Calculations on substitutional Ti on the Si site next to substitutional P on the Si site in β-silicon nitride (charge 0, C1 symmetry, local vibrational mode: the only one, mainly a stretch of N-P) with DFT (r2SCAN) (remark: may lie within the host's longitudinal optical band) yield an isotope shift of the harmonic wavenumber (¹⁵N in place of ¹⁴N at an N 1.58 Å from the defect's P) of -25.2 cm-1. Calculations on the elementary step *AlO → *Al + *O on W(110) with rev-vdW-DF2 yield a Al-O distance in the transition state (breaking bond) of 2.51 Å, a magnitude of the transition state's imaginary frequency (rigid slab) of 46 cm-1, a net Bader charge on the adsorbate in the transition state of -0.50 e and a zero-point correction to the forward barrier of -0.01 eV.